{"compound": "the reaction CH3CH2OH* → CH3CHOH* + H* on Mo(110)", "method": "harmonic transition-state theory on optB88-vdW//rev-vdW-DF2", "remark": "the same calculation in rev-vdW-DF2 missed its lab check on barriers", "decadic logarithm of the forward rate coefficient in s⁻¹ at 200 °C": 6.3, "decadic logarithm of the forward rate coefficient in s⁻¹ at 300 °C": 7.4, "decadic logarithm of the forward rate coefficient in s⁻¹ at 400 °C": 8.2, "base-10 logarithm of the per-site reverse rate constant in s⁻¹ at 300 °C and unit coverages": 3.3, "log10 of the reaction probability per gas-surface collision at 300 °C": -1.3}
{"compound": "scission of surface-bound CH3N(CH3)NH into surface-bound N(CH3)2 and NH on the N/Ti termination of TiN(100)", "method": "harmonic transition-state theory on RPBE//rev-vdW-DF2", "decadic logarithm of the forward rate coefficient in s⁻¹ at 200 °C": 4.4, "decadic logarithm of the forward rate coefficient in s⁻¹ at 300 °C": 6.0, "decadic logarithm of the forward rate coefficient in s⁻¹ at 400 °C": 7.1, "base-10 logarithm of the per-site reverse rate constant in s⁻¹ at 300 °C and unit coverages": -3.1}
{"compound": "elementary step CH3C(CH3)(O)N* + * → CH3C(CH3)O* + N* on Cu(111)", "method": "harmonic transition-state theory on optB88-vdW//rev-vdW-DF2", "remark": "the same calculation in rev-vdW-DF2 missed its lab check on barriers", "decadic logarithm of the forward rate coefficient in s⁻¹ at 200 °C": 6.7, "decadic logarithm of the forward rate coefficient in s⁻¹ at 300 °C": 8.0, "decadic logarithm of the forward rate coefficient in s⁻¹ at 400 °C": 8.9, "base-10 logarithm of the per-site reverse rate constant in s⁻¹ at 300 °C and unit coverages": 11.7}
{"compound": "the reaction IrF6* + B* → IrF5* + BF* on Ir(111)", "method": "harmonic transition-state theory on RPBE//rev-vdW-DF2", "remark": "the saddle is only one stage's, and another may be higher; DFT didn't follow the whole path", "log10 of the forward rate constant in site⁻¹ s⁻¹ at 200 °C and unit coverages": 9.4, "log10 of the forward rate constant in site⁻¹ s⁻¹ at 300 °C and unit coverages": 9.9, "log10 of the forward rate constant in site⁻¹ s⁻¹ at 400 °C and unit coverages": 10.3, "base-10 logarithm of the per-site reverse rate constant in s⁻¹ at 300 °C and unit coverages": -12.6}
{"compound": "Cl atom transfer from adsorbed Al(CH3)2BrCl to the Al-terminated Al3Ti(110) surface, leaving Al(CH3)2Br*", "method": "harmonic transition-state theory on optB88-vdW//rev-vdW-DF2", "remark": "the same calculation in rev-vdW-DF2 missed its lab check on barriers; the path may rise further; only an estimate, as no saddle converged; further bonds break past the saddle", "decadic logarithm of the forward rate coefficient in s⁻¹ at 200 °C": 6.3, "decadic logarithm of the forward rate coefficient in s⁻¹ at 300 °C": 7.4, "decadic logarithm of the forward rate coefficient in s⁻¹ at 400 °C": 8.2}
{"compound": "surface reaction Ta(NH2)F4* → TaF4* + NH2* on the N termination of ε-phase TaN(10-11)", "method": "harmonic transition-state theory on r2SCAN+rVV10//rev-vdW-DF2", "remark": "the same calculation in rev-vdW-DF2 missed its lab check on barriers; an earlier saddle may be higher", "decadic logarithm of the forward rate coefficient in s⁻¹ at 200 °C": 6.8, "decadic logarithm of the forward rate coefficient in s⁻¹ at 300 °C": 8.0, "decadic logarithm of the forward rate coefficient in s⁻¹ at 400 °C": 8.8, "base-10 logarithm of the per-site reverse rate constant in s⁻¹ at 300 °C and unit coverages": 1.3}
{"compound": "elementary step CH2NCCH* + * → CHCNCH* + H* on Ru(10-11)", "method": "harmonic transition-state theory on RPBE//rev-vdW-DF2", "decadic logarithm of the forward rate coefficient in s⁻¹ at 200 °C": 7.1, "decadic logarithm of the forward rate coefficient in s⁻¹ at 300 °C": 8.2, "decadic logarithm of the forward rate coefficient in s⁻¹ at 400 °C": 9.0, "base-10 logarithm of the per-site reverse rate constant in s⁻¹ at 300 °C and unit coverages": 8.1, "log10 of the reaction probability per gas-surface collision at 300 °C": 0.0}
{"compound": "SiHCl2_ads → SiCl2_ads + H_ads on silicon-terminated tetragonal MoSi2(112)", "method": "harmonic transition-state theory on RPBE//rev-vdW-DF2", "decadic logarithm of the forward rate coefficient in s⁻¹ at 200 °C": 5.6, "decadic logarithm of the forward rate coefficient in s⁻¹ at 300 °C": 6.7, "decadic logarithm of the forward rate coefficient in s⁻¹ at 400 °C": 7.5, "base-10 logarithm of the per-site reverse rate constant in s⁻¹ at 300 °C and unit coverages": 6.3}
{"compound": "the reaction MoOBr2* → MoBr2* + O* on Si-terminated Mo3Si(110)", "method": "harmonic transition-state theory on optB88-vdW//rev-vdW-DF2", "remark": "the same calculation in rev-vdW-DF2 missed its lab check on barriers", "decadic logarithm of the forward rate coefficient in s⁻¹ at 200 °C": 6.5, "decadic logarithm of the forward rate coefficient in s⁻¹ at 300 °C": 7.6, "decadic logarithm of the forward rate coefficient in s⁻¹ at 400 °C": 8.3, "base-10 logarithm of the per-site reverse rate constant in s⁻¹ at 300 °C and unit coverages": 8.6}
{"compound": "the reaction SiHI2* → SiHI* + I* on Si-terminated IrSi(011) (axes b < a < c)", "method": "harmonic transition-state theory on RPBE//rev-vdW-DF2", "decadic logarithm of the forward rate coefficient in s⁻¹ at 200 °C": 11.6, "decadic logarithm of the forward rate coefficient in s⁻¹ at 300 °C": 11.9, "decadic logarithm of the forward rate coefficient in s⁻¹ at 400 °C": 12.0, "base-10 logarithm of the per-site reverse rate constant in s⁻¹ at 300 °C and unit coverages": 7.3}
{"compound": "CN* → C* + N* on Rh(111)", "method": "harmonic transition-state theory on r2SCAN+rVV10//rev-vdW-DF2", "remark": "the same calculation in rev-vdW-DF2 missed its lab check on barriers; the slab's lower magnetic state isn't used", "decadic logarithm of the forward rate coefficient in s⁻¹ at 200 °C": -2.8, "decadic logarithm of the forward rate coefficient in s⁻¹ at 300 °C": -0.2, "decadic logarithm of the forward rate coefficient in s⁻¹ at 400 °C": 1.7, "base-10 logarithm of the per-site reverse rate constant in s⁻¹ at 300 °C and unit coverages": -4.3}
{"compound": "reaction Ti(N(CH3)2)* → Ti(CH3NCH2)* + H* on Si/Ti-terminated Ti5Si3(0001)", "method": "harmonic transition-state theory on RPBE//rev-vdW-DF2", "remark": "the program warned about an electronic state; its magnetic state may differ from rev-vdW-DF2's", "decadic logarithm of the forward rate coefficient in s⁻¹ at 200 °C": 12.7, "decadic logarithm of the forward rate coefficient in s⁻¹ at 300 °C": 12.7, "decadic logarithm of the forward rate coefficient in s⁻¹ at 400 °C": 12.8}
{"compound": "Al(CH3)3(ads) → Al(CH3)2(ads) + CH3(ads) on θ-CuAl2(001) (Al-terminated, Cl precoverage 5.5 nm⁻²)", "system": "A = 1.46 nm²", "method": "harmonic transition-state theory on rev-vdW-DF2", "remark": "this method missed its lab check on clean surfaces' barriers; the surface itself rearranges; the layer rearranges into a higher form than its reference, and a lower one may exist; may be too fast, as any rise to the separated fragments isn't counted", "decadic logarithm of the forward rate coefficient in s⁻¹ at 200 °C": 6.0, "decadic logarithm of the forward rate coefficient in s⁻¹ at 300 °C": 7.0, "decadic logarithm of the forward rate coefficient in s⁻¹ at 400 °C": 7.7, "log10 of the reactive sticking coefficient at 300 °C, neglecting site blocking by the layer": -4.3}
{"compound": "reaction Si(CH3)(OC(CH3)(CHC(CH3)(O)))* → acac* + SiCH3* on Co(0001)", "system": "acac: acetylacetonate", "method": "harmonic transition-state theory on rev-vdW-DF2", "remark": "this method missed its lab check on barriers", "decadic logarithm of the forward rate coefficient in s⁻¹ at 200 °C": 6.3, "decadic logarithm of the forward rate coefficient in s⁻¹ at 300 °C": 7.4, "decadic logarithm of the forward rate coefficient in s⁻¹ at 400 °C": 8.2, "base-10 logarithm of the per-site reverse rate constant in s⁻¹ at 300 °C and unit coverages": 8.7}
{"compound": "reaction Zr(CH3NCH2)(N(CH3)2)3* → Zr(N(CH3)2)3* + CH3NCH2* on Si-terminated ZrSi2(021) (axes c < a < b)", "method": "harmonic transition-state theory on optB88-vdW//rev-vdW-DF2", "remark": "the same calculation in rev-vdW-DF2 missed its lab check on barriers", "decadic logarithm of the forward rate coefficient in s⁻¹ at 200 °C": 0.9, "decadic logarithm of the forward rate coefficient in s⁻¹ at 300 °C": 3.1, "decadic logarithm of the forward rate coefficient in s⁻¹ at 400 °C": 4.7, "base-10 logarithm of the per-site reverse rate constant in s⁻¹ at 300 °C and unit coverages": 3.9}
{"compound": "CCCCC(a) → CCCC(a) + C(a) on the Si-terminated (111) face of the C54 polymorph of TiSi2", "method": "harmonic transition-state theory on optB88-vdW//rev-vdW-DF2", "remark": "the same calculation in rev-vdW-DF2 missed its lab check on barriers; the surface itself rearranges; the barrier may be too low, as DFT didn't follow the whole path", "decadic logarithm of the forward rate coefficient in s⁻¹ at 200 °C": -0.9, "decadic logarithm of the forward rate coefficient in s⁻¹ at 300 °C": 1.6, "decadic logarithm of the forward rate coefficient in s⁻¹ at 400 °C": 3.3, "base-10 logarithm of the per-site reverse rate constant in s⁻¹ at 300 °C and unit coverages": 3.8}
{"compound": "the reaction cyclo[CCHCHCHCH]* → CHCHCHCHC* on Al/Rh-terminated RhAl(110)", "method": "harmonic transition-state theory on rev-vdW-DF2", "remark": "this method missed its lab check on barriers; the saddle has no imaginary mode on a rigid slab", "decadic logarithm of the forward rate coefficient in s⁻¹ at 200 °C": 1.7, "decadic logarithm of the forward rate coefficient in s⁻¹ at 300 °C": 3.7, "decadic logarithm of the forward rate coefficient in s⁻¹ at 400 °C": 5.1, "log10(k_−1/s⁻¹), reverse step, T = 300 °C": 7.6}
{"compound": "scission of surface-bound Co(PF3)3 into surface-bound Co(PF3)2 and PF3 on the Co/Si termination of CoSi(100)", "method": "harmonic transition-state theory on r2SCAN+rVV10//rev-vdW-DF2", "remark": "the same calculation in rev-vdW-DF2 missed its lab check on barriers; no saddle, as the path falls straight to the products; the slab's lower magnetic state isn't used", "decadic logarithm of the forward rate coefficient in s⁻¹ at 200 °C": 9.7, "decadic logarithm of the forward rate coefficient in s⁻¹ at 300 °C": 10.2, "decadic logarithm of the forward rate coefficient in s⁻¹ at 400 °C": 10.6}
{"compound": "surface reaction TiBr4* → TiBr3* + Br* on the Al-terminated γ-TiAl(110) surface", "method": "harmonic transition-state theory on RPBE//rev-vdW-DF2", "decadic logarithm of the forward rate coefficient in s⁻¹ at 200 °C": 9.9, "decadic logarithm of the forward rate coefficient in s⁻¹ at 300 °C": 10.5, "decadic logarithm of the forward rate coefficient in s⁻¹ at 400 °C": 10.9, "log10 of the reaction probability per gas-surface collision at 300 °C": 0.0}
{"compound": "elementary step CCHNHC* + * → CCHNC* + H* on Ni(111)", "method": "harmonic transition-state theory on optB88-vdW//rev-vdW-DF2", "remark": "the same calculation in rev-vdW-DF2 missed its lab check on barriers", "decadic logarithm of the forward rate coefficient in s⁻¹ at 200 °C": -1.3, "decadic logarithm of the forward rate coefficient in s⁻¹ at 300 °C": 1.3, "decadic logarithm of the forward rate coefficient in s⁻¹ at 400 °C": 3.1, "base-10 logarithm of the per-site reverse rate constant in s⁻¹ at 300 °C and unit coverages": 0.4}
{"compound": "reaction Ni(CH3CH(CH3)NCHCNCH(CH3)CH3)(iPr-dad)* → Ni(iPr-dad)* + CH3CH(CH3)NCHCNCH(CH3)CH3* on Si-terminated NiSi2(111)", "system": "iPr-dad: 1,4-diisopropyl-1,4-diazabutadiene", "method": "harmonic transition-state theory on r2SCAN+rVV10//rev-vdW-DF2", "remark": "the same calculation in rev-vdW-DF2 missed its lab check on barriers", "decadic logarithm of the forward rate coefficient in s⁻¹ at 200 °C": 0.7, "decadic logarithm of the forward rate coefficient in s⁻¹ at 300 °C": 2.8, "decadic logarithm of the forward rate coefficient in s⁻¹ at 400 °C": 4.3, "base-10 logarithm of the per-site reverse rate constant in s⁻¹ at 300 °C and unit coverages": -3.1}
{"compound": "scission of surface-bound SiCl2CH3 into surface-bound CH3 and SiCl2 on the Ni/Si termination of NiSi(111)", "method": "harmonic transition-state theory on optB88-vdW//rev-vdW-DF2", "remark": "the same calculation in rev-vdW-DF2 missed its lab check on barriers", "decadic logarithm of the forward rate coefficient in s⁻¹ at 200 °C": 1.4, "decadic logarithm of the forward rate coefficient in s⁻¹ at 300 °C": 3.3, "decadic logarithm of the forward rate coefficient in s⁻¹ at 400 °C": 4.7, "base-10 logarithm of the per-site reverse rate constant in s⁻¹ at 300 °C and unit coverages": -0.3}
{"compound": "the reaction Ni(CH2CCH2)(Cp)* → Ni(Cp)* + CH2CCH2* on Ni-terminated δ-Ni2Si(100) (axes b < a < c)", "method": "harmonic transition-state theory on rev-vdW-DF2", "remark": "this method missed its lab check on barriers", "decadic logarithm of the forward rate coefficient in s⁻¹ at 200 °C": 9.4, "decadic logarithm of the forward rate coefficient in s⁻¹ at 300 °C": 10.0, "decadic logarithm of the forward rate coefficient in s⁻¹ at 400 °C": 10.4, "base-10 logarithm of the per-site reverse rate constant in s⁻¹ at 300 °C and unit coverages": 9.0}
{"compound": "the reaction CH2CC* → CHCC* + H* on Al/Ir-terminated IrAl(110)", "method": "harmonic transition-state theory on rev-vdW-DF2", "remark": "this method missed its lab check on barriers", "decadic logarithm of the forward rate coefficient in s⁻¹ at 200 °C": 1.4, "decadic logarithm of the forward rate coefficient in s⁻¹ at 300 °C": 3.5, "decadic logarithm of the forward rate coefficient in s⁻¹ at 400 °C": 5.0, "base-10 logarithm of the per-site reverse rate constant in s⁻¹ at 300 °C and unit coverages": 6.9}